An Al atom (bonded to 5 O at 1.83 to 1.95 Å; 1.6 Å from the defect's centre; 0.1 Å into the amorphous ZrO2 from the interface) at an O vacancy (charge +2; 1.7 Å into the amorphous ZrO2 from the interface) in a stack of amorphous Al₂O₃ with an amorphous ZrO₂ overlayer was studied in r2SCAN ΔSCF on HSE06 geometries (remark: atoms' shifts narrowly missed their lab check; one small model of the interface; includes a wider rearrangement of the stack; the frozen core made Al's shifts 12% off in test molecules), where its change in the same atom's Al 2p binding energy on introducing the defect equals 0.24 eV.

Within ωB97X-D3(BJ), gaseous MoCp2(OMe)2⁻ (quartet, rearranged, anion of: bis(cyclopentadienyl)dimethoxomolybdenum) (remark: a ground state's spin is unsure) is found to have a Hirshfeld charge of the molybdenum atom of 0.62 e and a Mo Hirshfeld spin population of 2.29.

the reactant complex (RC) for the ligand-exchange reaction ScBr₃ + Al(CH₃)₂Cl → ScBr₂Cl + Al(CH₃)₂Br in the gas phase (in the singlet electronic state) was studied in PW6B95-D3(BJ)//ωB97X-D3(BJ) (remark: not checked against measurements), where its ΔH_298 with respect to the isolated reactants equals -128.9 kJ mol⁻¹.

Within r2SCAN on r2SCAN+rVV10 geometries, a Zr atom (in Cl3Zr; bonded to 3 Cl, and to O of the surface) of reacted ZrCl4 (split into Cl3Zr (on O) and Cl (on Si)) on dehydrated a-SiO₂ surface carrying free OH groups (1.4 per nm²) alongside strained, exposed Si atoms (surface coverage 0.69 nm⁻²) (remark: one small patch, and a learned potential made the glass; the surface is metastable, as it has a lower form; other products may be lower) is found to have a Bader effective charge of zirconium in the ground state of 2.41 e, a net Bader charge of the core-ionized zirconium atom, core-hole charge included of 2.38 e and a screening electrons gained by the adsorbate with the core hole (Bader count, which overstates charge transfer) of 0.28.

Within DFT-LDA, polar orthorhombic (Pca21) ZrO2 with La on 3.12% of the cation sites, Al on 3.12% of the cation sites and compensating vacancies on 1.56% of the O sites (stress-free, one quasi-random Zr30LaAlO63 cell, single domain, axis 1 the long one and 3 along the polarization as counted from fluorite) (remark: not checked against measurements) is found to have a piezoelectric modulus d33 of -4.9 pm/V, a piezoelectric modulus d31 of 0.0 pm/V, a piezoelectric modulus d32 of -4.0 pm/V, a piezoelectric modulus d15 of -1.7 pm/V, a piezoelectric modulus d24 of 7.3 pm/V and an effective thin-film piezoelectric constant d33,f, clamped in plane, along c of -6.26 pm/V.

An O atom (bonded to 1 In and 2 Ga at 1.84 to 2.18 Å) in amorphous mixed oxide of indium, gallium and zinc in the atomic proportions 3:1:2 (quenched sample no. 3, free of defects) was studied in HSE06 on r2SCAN geometries (remark: such values missed their lab check; a learned potential made the glass), where its NQCC C_Q for ¹⁷O equals 5.23 MHz.

Ru₁₂Sc₂P₇ [P-6] (DFT-r2SCAN optimised crystal structure) was studied in HSE06 hybrid DFT, where its ballistic-limit conductance per cross-sectional area, current crossing the (0001) plane equals 0.376 ×10¹⁵ S/m², its ballistic-limit conductance per cross-sectional area, current crossing the (10-10) plane equals 0.159 ×10¹⁵ S/m², its ballistic-limit conductance per cross-sectional area, current crossing the (11-20) plane equals 0.158 ×10¹⁵ S/m² and its ballistic-limit conductance per cross-sectional area, current crossing the (10-11) plane equals 0.347 ×10¹⁵ S/m².

Ta(CH₃)₃Cl₂* dissociation to Ta(CH₃)₂Cl₂* + CH₃* on TaSi₂(10-12)-Si was studied in rev-vdW-DF2, where its Ta-C separation at the saddle point for the dissociating bond equals 3.19 Å, its magnitude of the imaginary frequency at the transition state in the rigid-slab approximation equals 151 cm⁻¹, its Bader charge on the adsorbate in the transition state (net) equals -1.18 e and its zero-point energy correction to the forward activation energy equals -0.04 eV.

The reaction [C4H10O3Si]H* + MoO2Cl2 → [C4H10O3Si]MoO2Cl* + HCl at a full inhibitor layer of butyltrihydroxysilane (bound by Si(nBu)(OH)3 + NH2* → SiC4H11O3* + NH3; 3.4 per nm²) on a-Si₃N₄ with an areal density of 4.3 per nm² for NH₂ and 4.3 per nm² for NH (1.16 nm² periodic slab model) was studied in r2SCAN+rVV10 (remark: not checked against measurements; its edge-sharing tetrahedra may be unusually reactive; one patch of a glass that a learned potential made; the separated products may be too high; the slab has a lower form), where its reaction energy from the separated reactants to the separated products equals 0.06 eV.

an isolated system of one neutral nickel atom and one neutral osmium atom (lowest-lying state found, measured from the free-atom dissociation limit) was studied in scalar-relativistic MP2 (remark: not checked against measurements; lacks spin-orbit coupling, which matters here; far from CCSD(T), as second order isn't enough), where its V(r = 1.4 Å) equals 15.54 eV and its V(r = 1.5 Å) equals 7.917 eV.

[AlF₄(H₂O)₂]⁻(aq) (oct., spin mult. 1) was studied in ωB97M-V/SMD//B3LYP-D4 with 12 explicit outer waters, where its total charge on the outer waters from IAO population analysis equals -0.03 e.

A Ru-on-Hf substitution in baddeleyite-type hafnia (charge -1, spin 1/2, about C1 symmetry, nucleus: Hf with 7 O at 2.04 to 2.25 Å, 3.32 Å from the atom with the most spin) was studied in PBEsol on HSE06 geometries, where its net unpaired spin inside the atomic Voronoi polyhedron equals 0.002 electrons.

A Ga atom (with a share of the trapped electrons; neighbours O at 1.90, 1.92 and 1.94 Å; nearest metal Zn at 2.59 Å; 3.98 Å from the defect) at an O vacancy holding one H (charge -1; as H on metal; the missing O was bonded to 1 In, 2 Ga and 1 Zn; nearest metals Ga at 1.8 Å, Ga at 2.1 Å, In at 2.3 Å, Zn at 2.4 Å and In at 3.7 Å) in amorphous InGaZnO4 was studied in HSE06 on r2SCAN geometries (remark: such values missed their lab check; a learned potential made the glass; metals trap two of the electrons, and in HSE06 such forms are almost never as stable as charge +1), where its C_Q(⁷¹Ga) equals 11.7 MHz and its asymmetry η_Q of the quadrupole coupling tensor equals 0.45.

HCl adsorbed on monolayer MoS₂ (freestanding) (adsorbed without dissociation, 0.72/nm²) was studied in r2SCAN+rVV10, where its E_def(surface) equals 0.00 eV, its distortion energy of the adsorbate, E_dist,ads equals 0.00 eV, its ΔE_int of the deformed adsorbate and slab equals -0.16 eV, its non-local dispersion part of the adsorption energy equals -0.09 eV, its ΔZPE of adsorption equals 0.02 eV and its highest normal-mode wavenumber of the adsorbate in the harmonic approximation equals 2816 cm⁻¹.

wurtzite-type GaN with calcium substituted on 8.33% and titanium on 8.33% of the cation sites ((0001) epitaxial film, +2% biaxial strain, alloy modeled by one Ga₄₀Ca₄Ti₄N₄₈ SQS) was studied in r2SCAN meta-GGA (remark: not checked against measurements), where its c-axis longitudinal speed of sound under open-circuit conditions equals 7.31 km/s.

Within r2SCAN+rVV10, the reaction Zr* + 4 F* + NH3(g) → Zr vacancy + ZrF3(NH2)(g) + HF(g) at a top Zr atom (originally bonded to 6 F) on β-ZrF₄ (100) surface (in-plane supercell area: 1.54 nm2) (remark: this method missed its lab check on which materials etch) is found to have an energy of the overall reaction per atom removed of 4.71 eV.